formula	space group	case	functional	result
RuO2	P42/mnm	neutral O vacancy, 24-atom cell	optB88-vdW	density of states N(E) averaged over approximately E_F ± 0.4 eV 0.679 states/eV per atom
rhombohedral SnGe3	R3m, No. 160	-	r2SCAN meta-GGA	density of states N(E) averaged over approximately E_F ± 0.2 eV 0.049 states/eV per atom